DFT results

According to RPBE//rev-vdW-DF2, H₂ on Ru(0001) with 2.9 preadsorbed CH₂CHCH₂ per nm² (in-plane cell area 1.02 nm²) (remark: the same calculation in rev-vdW-DF2 missed its lab check on clean surfaces) has an adsorption energy (negative if bound) of -0.11 eV. According to HSE06 on r²SCAN geometries, AlP (space group F-43m) doped with 7.6×10²⁰ cm⁻³ Ge occupying 3.12% of the P sublattice (neutral dopants in a periodic supercell, lattice constants fixed at the undoped r2SCAN values, -43m site symmetry, without SOC) (remark: not checked against measurements) has a theoretical band gap of the undoped host of 2.285 eV.